First-principles data

crystal  system  method  remark  infrared intensity per cell for polarization perpendicular to the surface [km/mol]
α-cristobalite SiO$_2$(101) with a single-silanol density of 4.9 nm⁻²  band of the bend of OH bonded to Si (the higher in wavenumber of 2 such; one mode per cell) at the reacting site after the step Hf-O-H* + InMe3 → Hf-O-InMe2* + CH4 (earlier: HfCl4 binds at O-H and loses Cl as HCl, then H2O replaces the grafted group's Cl with OH, releasing HCl (three times)), 1.6 nm² per periodic cell  r2SCAN+rVV10  not checked against measurements; the product may have lower forms  110